First-principles data

Compound; Case; Functional; Result
reactant complex of the gas-phase abstraction Ru(C2H5)Cp(CO)2 + Cl → Ru(C2H4)Cp(CO)2 + HCl; doublet; ωB97X-D3(BJ); "entropy at 298 K and 1 bar relative to the separated reactants -115.2 J/(mol K); Ru-Cl distance (additional bond between the two reactants) 2.71 Å; Ru-Cl Mayer bond order (additional bond between the two reactants) 0.58; total Hirshfeld charge on the first reactant's atoms 0.35 e; net spin population on the first reactant's atoms 0.74"
reactant complex of the gas-phase abstraction Ir(EtCp)(chd) + CH3 → Ir(cyclo[C(CHCH3)CHCHCHCH])(chd) + CH4; "doublet; chd: 1,3-cyclohexadiene"; ωB97X-D3(BJ); "entropy at 298 K and 1 bar relative to the separated reactants -105.3 J/(mol K); total Hirshfeld charge on the first reactant's atoms 0.00 e; net spin population on the first reactant's atoms 0.03"
an intermediate of the gas-phase ligand exchange Al(CH3)2Cl + Zn(C2H5)2 → Al(C2H5)(CH3)2 + Zn(C2H5)Cl; singlet, with both the old and the new bonds; ωB97X-D3(BJ); "entropy at 298 K and 1 bar relative to the separated reactants -177.9 J/(mol K); total Hirshfeld charge on the first reactant's atoms -0.18 e"
the reactant complex of the gas-phase reaction CH3CH2OH + SiH(NH2)3 → H2 + Si(NH2)3(OCH2CH3); "singlet; second reactant: a molecular model of a hydride on nitride; surface modeled: silicon nitride"; ωB97X-D3(BJ); "entropy at 298 K and 1 bar relative to the separated reactants -152.9 J/(mol K); total Hirshfeld charge on the first reactant's atoms -0.04 e"